According to HSE06 hybrid DFT, cadmium mercury zinc selenide (CdHg<sub>3</sub>Zn<sub>2</sub>Se<sub>6</sub>) (space group #1) (remark: doubtful: it includes the strain energy of another functional's geometry) has an energy of mixing from Cd2ZnSe3 and Hg2ZnSe3 in the Imm2 structure of 0.385 meV/atom.